Computed values

Calculations on In replacing Hf near the interface of an amorphous HfO2 layer on amorphous In3GaZn2O8 (0.0 Å deep in the a-In3GaZn2O8 layer measured from interface 1, bonded to 6 O) with HSE (remark: one site in one model; involves a charge at which the stack's own anions bond to each other; this method missed its lab check) yield an ε(+1/-1) − E_VBM, a-In3GaZn2O8 of 1.17 eV, an E_CBM(a-In3GaZn2O8) − ε(+1/-1) of 1.09 eV, an ε(+1/-1) − E_VBM, a-HfO2 of 1.59 eV and an E_CBM(a-HfO2) − ε(+1/-1) of 3.97 eV. With TASK, we obtain for interstitial oxygen near the interface between amorphous Al2O3 and the underlying amorphous In3GaZn2O8 (1.3 Å inside a-Al2O3 from interface 1, coordinated by 2 O (q = +2) or 3 Al (q = -2)) (remark: one site in one model; one charge is only metastable; includes a wider rearrangement of the stack; not converged with the cell's size; its depth differs with its charge; the same calculation in HSE06 missed its lab check) an ε(+2/+1) − E_VBM, a-In3GaZn2O8 of -1.12 eV.